Computed values

transition-state theory on optB88-vdW//r2SCAN+rVV10 gives methoxo(methyl)bis(methylcyclopentadienyl)hafnium adsorbed on a full inhibitor layer of trimethoxy(propyl)silane (bound by Si(nPr)(OMe)3 → SiC6H15O3* + ½ H2; 1.9 per nm²), less one molecule per cell, on bare Ru(0001) (1.57 nm² cell, gas at 10 Pa) (remark: not checked against measurements; with estimated vibrations) a log10 θ_mol,eq (fractional, non-reactive) at 250 °C of -0.7. HSE06 predicts that C substituting for Si adjacent to a Cu interstitial defect in α-quartz SiO2 (in its lowest form at each charge) (remark: the supercell may bias an open shell's anisotropy; not checked against measurements) has a lowest eigenvalue of the elastic dipole tensor in charge state 0 (positive for lattice expansion) of -4.7 eV, a second-largest principal component of the elastic dipole tensor for charge state 0 (positive if the defect expands the lattice) of 7.7 eV and a P_1 in the 0 charge state (elastic dipole principal values ordered P_1 ≥ P_2 ≥ P_3, positive for dilatation of the crystal) of 11.3 eV. rev-vdW-DF2 gives SiBr3Cl_ads → SiBr2Cl_ads + Br_ads on silicon-terminated tetragonal MoSi2(112) (remark: this method missed its lab check) a forward activation barrier from the adsorbed reactant of 0.41 eV and an E_a,app (from the gas-phase reactant) of -0.12 eV. HSE06 ΔSCF on r2SCAN+rVV10 geometries gives a Si atom (bonded to H and 3 N) of intact adsorbed SiH(NMe2)3 on amorphous Al2O3 surface at a coverage of 7.2 F atoms per nm² (coverage 0.90 per nm²) (remark: not checked against measurements; one small patch, and a learned potential made the glass; the surface is metastable, as it has a lower form) a core-level Si 2p3/2 binding-energy shift (relative to Si bonded to H and 3 N in gaseous SiH(NMe2)3) of 1.54 eV. RPBE//rev-vdW-DF2 predicts that AlH2 adsorbed on the (100) facet of RuAl with Al as the terminating layer (remark: the same calculation in rev-vdW-DF2 missed its lab check) has a formation energy with respect to solid Al and gas-phase H2 of -0.29 eV. PBE0-D3(BJ)//ωB97X-D3(BJ) predicts that the gas-phase DEA channel AgCl(CO) + e⁻ → Ag(CO)⁻ (as loosely bound fragments) + Cl (remark: not checked against measurements) has a thermochemical threshold at 0 K of 3.07 eV. r2SCAN predicts that an O atom (bonded to 4 In; 3.64 Å from the defect) at interstitial H (charge -1; as a hydroxyl; nearest metals In at 2.4 Å, In at 2.6 Å, In at 2.6 Å, In at 2.9 Å and In at 3.0 Å) in amorphous InZnO_x (In/Zn = 5/1) (remark: such values missed their lab check; a learned potential made the glass; it may ionize in a larger cell; metals trap two of the electrons, and in HSE06 such forms are almost never as stable as charge +1; includes a lasting rearrangement of the glass; the sign means little, as η is near 1) has a C_Q(¹⁷O) of 2.57 MHz and an asymmetry η_Q of the quadrupole coupling tensor of 0.92. HSE06 (partly with r2SCAN force constants) + T-matrix and Boltzmann transport gives a substitutional Cl atom in cubic diamond (C) (charge +2, 1 unpaired electron, no free-carrier scattering, 1e20 defects/cm³) (remark: the same calculation in r2SCAN missed its lab check on dopants that give free carriers; leaves out scattering by the defect's spin or reorientation; from a small supercell, whose images affect the defect strongly; the force constants are rough) a lattice contribution to the thermal conductivity at 200 K of 1090 W/(m·K), a lattice contribution to the thermal conductivity at 400 K of 488 W/(m·K) and a lattice contribution to the thermal conductivity at 600 K of 422 W/(m·K). one-shot HSE06 on r2SCAN+rVV10 orbitals and geometries gives a free-standing (111) film of 3 cation layers cut from monoclinic (P21/c) Hf0.5Zr0.5O2 (Hf and Zr in alternate planes, with 4 H2O taken up on each face per 49 Å² cell) (remark: not checked against measurements; sensitive to the arrangement of H) an ionisation potential shift relative to the clean slab (measured from the bulk valence band maximum, averaged over the two faces) of -0.96 eV. harmonic transition-state theory on optB88-vdW//rev-vdW-DF2 gives *CH3CH2CH → *CH3CH2C + *H over Ni(111) (remark: the same calculation in rev-vdW-DF2 missed its lab check on barriers; the saddle is mainly another motion than the bond's breaking) a log10 of the rate constant of the forward reaction in s⁻¹ at 200 °C of 11.7, a log10 of the rate constant of the forward reaction in s⁻¹ at 300 °C of 11.9, a log10 of the rate constant of the forward reaction in s⁻¹ at 400 °C of 12.1 and a 300 °C reverse rate constant per site at unit coverages, log10(k/s⁻¹) of 6.1. PBEsol gives Hf2Cd [I4/mmm] (r2SCAN structure) a (ρ₀λ)_a, constant mean free path of 14.0 ×10⁻¹⁶ Ω m², a ρ₀λ product along c (constant mean free path approximation) of 21.9 ×10⁻¹⁶ Ω m² and a product of bulk resistivity and electron mean free path ρ_0λ (constant λ, conductivity averaged over directions) of 16.0 ×10⁻¹⁶ Ω m². r2SCAN predicts that an O atom (bonded to 3 Ga; 2.82 Å from the defect) at interstitial H (charge +1; as a hydroxyl; nearest metals Ga at 2.4 Å, Ga at 2.4 Å, Ga at 2.7 Å, Ga at 2.8 Å and Ga at 3.2 Å) in amorphous In-Ga-Zn oxide (In:Ga:Zn = 1:2:1) (remark: not checked against measurements; a learned potential made the glass; includes a lasting rearrangement of the glass; without the cell's charged background, about 0.2 eV higher per unit of positive charge; with the core hole its sign may differ) has an O 1s binding energy shift without final-state effects, relative to the O average in the defect-free film of 0.02 eV and a ΔE_B(O 1s, initial state) with respect to the same site in the defect-free cell of 0.21 eV. r2SCAN+rVV10 gives Si-for-Hf substitution in a freestanding 1T-phase HfS2 monolayer (remark: the carrier is lower when delocalised; one charge is never the lowest in HSE06 (negative U); such values missed their lab check) an E(+2/+1) - E_VBM of 0.03 eV, an E_CBM - E(+2/+1) of 1.60 eV, an absolute (+2/+1) transition level (vacuum level = 0) of -6.68 eV, an E(+1/0) - E_VBM of -0.44 eV, an E_CBM - E(+1/0) of 2.07 eV and an absolute (+1/0) transition level (vacuum level = 0) of -7.15 eV. PBEsol with a finer k-mesh on r2SCAN+rVV10 geometries predicts that ferroelectric orthorhombic (Pca2_1) ZrO2(111) sandwiched between short-circuited Si-terminated CoSi2(111) electrodes (6 cation planes thick, fluorite-type CoSi2 strained to fit the film, abrupt single-domain model, polarization counted from cubic fluorite) (remark: the same calculation in r2SCAN+rVV10 missed its lab check; includes any change in the interface's bonding) has an electron barrier with polarization pointing away from the electrode minus that with it pointing toward the electrode of -0.10 eV. ωB97M-V/SMD//B3LYP-D4 gives the aqueous cleavage of the Ge-O bond of Ge(OH)3-OSiH3 (a cluster model of SiGe's oxide) by OH⁻ (3 further explicit waters, etchant at 1 mol/L, associative path) (remark: this method missed its lab check) a ΔG_RC relative to isolated reactants (T = 25 °C) of -7.3 kJ mol⁻¹, a ΔG‡(TS1) vs. separated reactants (Ge–O formation + H transfer, 25 °C) of 20.4 kJ mol⁻¹, a ΔG of the adduct intermediate with respect to the separate reactants at 25 °C of -27.5 kJ mol⁻¹, a relative free energy of TS2 at 25 °C (Ge-O cleavage, separated reactants taken as zero) of 1.9 kJ mol⁻¹ and a relative Gibbs energy of the post-reaction complex (25 °C, separated reactants as zero) of -15.2 kJ mol⁻¹. HISS gives the N-for-O substitution in amorphous Ga-Zn oxide with 2 Ga to every 1 Zn (at an O site originally bonded to Ga at 1.94 Å, Zn at 1.97 Å, Zn at 1.98 Å, Ga at 2.13 Å, Fermi level at the conduction band minimum, against ½N2 and ½O2) (remark: a learned potential made the glass; not checked against measurements, and a related check on crystals missed; one site in one model) a formation energy of the defect in the +1 charge state of 7.28 eV and a formation energy of the defect in the -1 charge state of 2.53 eV. a mean-field microkinetic model on optB88-vdW//rev-vdW-DF2 (worse than guessing on published processes) gives thermal ALD of TiAl on Al-terminated γ-TiAl(110) from Ti(N(CH3)2)3Cp, then Al(CH3)2Cl, then H2 (doses: 10 Pa for 2 s then 100 Pa for 10 s then 100 Pa for 10 s, with 5 s purges) (remark: this model missed its lab check; the model has no sink for the precursor's carbon, so any that stays limits growth; no growth of TiAl, with solid TiC favoured; that may be false, as this functional puts deposition too far uphill; not yet steady) a net per-cycle Al growth at 100 °C of 0.0058 atoms/nm² and a net per-cycle Ti growth at 100 °C of 0.00 atoms/nm². B2GP-PLYP-D3(BJ)//ωB97X-D3(BJ) gives dissociative electron capture by gaseous TiCl(NH2) to form the TiCl⁻ anion and neutral NH2 (remark: not checked against measurements) a thermochemical threshold at 0 K of 2.92 eV. transition-state theory on ωB97M-V//r2SCAN+rVV10 predicts that aniline adsorbed on β-Si3N4(0001) with 6.0 OH and 6.0 NH per nm² (1.50 nm² cell) (remark: not checked against measurements; the slab has a lower form) has an Arrhenius E_des for intact molecular desorption at 250 °C of 0.68 eV, a decadic logarithm of the molecular desorption rate constant in s⁻¹ at 150 °C of 8.9, a decadic logarithm of the molecular desorption rate constant in s⁻¹ at 250 °C of 10.5, a decadic logarithm of the molecular desorption rate constant in s⁻¹ at 350 °C of 11.5 and a decadic logarithm of the molecular desorption rate constant in s⁻¹ at 450 °C of 12.3. r2SCAN-D4//ωB97X-D3(BJ) gives gaseous Zr(OtBu)3 (name: tris(tert-butoxo)zirconium) (remark: not checked against measurements) a vertical ionization energy of 5.80 eV, an adiabatic ionisation potential (AIP) of 5.51 eV, a vertical first electron affinity of 0.15 eV, an adiabatic electron affinity EA_ad of 0.23 eV and a vertical detachment energy (VDE) of the anion of 0.25 eV. r2SCAN+rVV10 gives one Ta atom on free-standing monolayer 1H-MoSe2 with O in place of one Se of the upper face (where it lands from above) (remark: this method missed its lab check; the atom pulls one of the sheet's from its place) a Δz from the sheet mid-plane (positive upward) of 2.00 Å. r2SCAN-D4//ωB97X-D3(BJ) predicts that the gas-phase dissociative electron attachment e⁻ + CH2C≡CH → C2H + CH2⁻ (parent molecule: propargyl radical) (remark: not checked against measurements) has a thermochemical threshold at 0 K of 5.73 eV. transition-state theory on optB88-vdW//r2SCAN+rVV10 gives the reaction Hf(OtBu)4 → C16H35HfO4* + H* (by C-H scission; Hf(OtBu)4 = tetrakis(tert-butoxo)hafnium) at a full inhibitor layer of bis(dimethylamino)dimethylsilane (bound by SiMe2(NMe2)2 → SiC4H12N* + C2H6N*; 1.3 per nm²), less one molecule per cell, on bare (110) face of tungsten (1.48 nm² cell, gas at 10 Pa) (remark: not checked against measurements; assumes that the H is carried off; crowded by its periodic images; with estimated vibrations) a log10 of the net turnover frequency in s⁻¹ at 150 °C, neglecting competing reactions of -2.9, a log10 of the net turnover frequency in s⁻¹ at 250 °C, neglecting competing reactions of -3.8 and a log10 of the net turnover frequency in s⁻¹ at 350 °C, neglecting competing reactions of -4.3. r2SCAN on r2SCAN+rVV10 geometries gives substitutionally doped 2H-WSe2 (P63/mmc, As on Se, site fraction 6.25%, N_As = 2.0×10²¹ cm⁻³) (bulk layered crystal, periodic array of neutral dopants, at the undoped r2SCAN+rVV10 lattice, no spin-orbit coupling) (remark: not checked against measurements) a number of mobile holes per impurity atom of 1. r2SCAN gives one impact of a neutral 35 eV Ar atom on F-passivated 2×1 Si(100) surface with each dimer atom capped by a single F (incident along the normal, aimed at a point 0.1 Å from the highest Si atom, on a line that passes 0.59 Å from F 1.5 Å above the top and 0.10 Å from Si at the top, slab at 0 K, at the moment of the greatest force on the projectile) (remark: not checked against measurements; one trajectory, not a mean) a potential energy with respect to the substrate at rest and the projectile at infinite separation of 11.51 eV. scalar-relativistic Hartree-Fock predicts that a two-atom system of uncharged Xe and Pt in free space (lowest electronic state found, head-on collision, by centre-of-mass energy) (remark: not checked against measurements; lacks spin-orbit coupling, which matters here) has a turning-point distance for a collision energy of 3 eV of 2.100 Å, a turning-point distance for a collision energy of 10 eV of 1.821 Å, a turning-point distance for a collision energy of 30 eV of 1.567 Å and a turning-point distance for a collision energy of 100 eV of 1.285 Å. PBE0-D3(BJ)/SMD//B3LYP-D4 gives the breaking of the germanium–germanium bond in GeH(SiH3)2-GeH3 (a molecular model of SiGe) by the HF2⁻ ion in water (3 further explicit waters, etchant at 1 mol/L, direct path with no adduct) (remark: this method missed its lab check; ωB97M-V's barriers for Ge and SiGe are far above those from measured etch rates) a ΔG‡ at 25 °C (maximum rise in G from the reactants or any prior minimum) of 173.0 kJ mol⁻¹ and a log10 of the reaction rate per bond in 1/s from the Eyring equation at 25 °C with 1 M etchant of -17.5. HSE06 on r2SCAN geometries predicts that a Zn atom (bonded to 5 O at 1.96 to 2.21 Å) in amorphous In-Zn oxide (In:Zn = 1:2) (defect-free, quenched sample 1) (remark: such values missed their lab check; a learned potential made the glass) has a ⁶⁷Zn quadrupolar coupling constant C_Q of 12.8 MHz. rev-vdW-DF2//r2SCAN+rVV10 gives the reaction C (second layer) + Si (top layer) → C (top layer) + Si (second layer) (direct exchange between the top two layers; the two bonded atoms swap places directly, with no adatom or vacancy to help) on H-passivated Si(001)-(2×1) (2.36 nm² cell) (remark: not checked against measurements) a net energy change on reaction, ΔE of -0.38 eV. ωB97M-V//ωB97X-D3(BJ) predicts that gaseous HfF(NH3) (name: amminefluorohafnium) has a spin multiplicity of the ground state of 2. r2SCAN ΔSCF on r2SCAN+rVV10 geometries gives an O atom (bonded to H and C; donating an H bond to N) of intact adsorbed acetic acid on bare AlN(10-10) surface (coverage 1.08 per nm²) (remark: not checked against measurements; at best metastable, as a reacted form is lower) a change in oxygen 1s binding energy from that of oxygen bonded to hydrogen and carbon in AcOH vapor of -3.84 eV, an initial-state part of the O 1s shift (relative to O bonded to H and C in gaseous AcOH) of -1.90 eV and a final-state (screening) part of the O 1s shift (relative to O bonded to H and C in gaseous AcOH) of -1.94 eV. r2SCAN+rVV10 predicts that the reaction [O]* + MoCl5 → Cl* + [O]MoCl4 at a full inhibitor layer of butanoic acid (bound by nPrCOOH → C4H7O* + O* + ½ H2; 3.9 per nm²) on bare (110) face of molybdenum (1.54 nm² cell) has a reacting Mo-O distance at the transition state (shorter of two) of 2.16 Å, a TS Mo···O distance, longer reacting contact of 2.39 Å, a reacting Mo-Cl distance at the transition state (shorter of two) of 2.53 Å and a TS Mo···Cl distance, longer reacting contact of 2.86 Å.